formula, symmetry, theory, N(EF) [per eV per atom]
CaCoGe2, Cmcm, r2SCAN, 0.55
Ta3V3Pt2, R32, r2SCAN, 0.77
NiRhCu6, Amm2, r2SCAN, 0.48
γ2-Mn5Al8, -, r2SCAN, 0.41
Sc6Sn2CN, P4/mmm, r2SCAN, 0.54
RhSbTe4, P2/m, r²SCAN+rVV10, 0.42
Y6PtTe2, P-62m, r²SCAN+rVV10, 0.80
Ca4AgAuN, Cmcm, r2SCAN, 0.31